low-density a-InGaZnO4 model with ρ = 4.75 g·cm⁻³, metal with a share of the trapped electrons at an O vacancy holding one H (charge -1; with two electrons trapped on metals) by LAK ΔSCF on r2SCAN geometries (remark: not checked against measurements; a learned potential made the glass; some sites may ionize in a larger cell; most sites are probably less stable than at charge +1) => 1σ spread of the Zn 2p core-level binding-energy shift over 4 sites where that atom is Zn 0.54 eV
amorphous In-Zn oxide (In:Zn = 1:5), nearest metal to an H on metal at interstitial H (charge -1) by LAK ΔSCF on r2SCAN geometries (remark: not checked against measurements; a learned potential made the glass; most sites probably have a lower form) => 1σ spread of the Zn 2p core-level binding-energy shift over 8 sites where that atom is Zn 0.33 eV
non-crystalline In–Ga–Zn oxide with [In]:[Ga]:[Zn] = 5:1:6, nearest metal to an H on metal at an O vacancy holding one H (charge +1) by HSE06 ΔSCF on r2SCAN geometries (remark: not checked against measurements; a learned potential made the glass; some sites include a lasting rearrangement of the glass) => 1σ spread of the Zn 2p core-level binding-energy shift over 4 sites where that atom is Zn 0.14 eV
gallium zinc oxide (amorphous, 1 Ga per 5 Zn), metal atom (of those within 4 Å) whose 1s level changes most at an O vacancy (charge +2) by LAK ΔSCF on r2SCAN geometries (remark: not checked against measurements; a learned potential made the glass; some sites include a lasting rearrangement of the glass) => 1σ spread of the Zn 2p core-level binding-energy shift over 7 sites where that atom is Zn 0.49 eV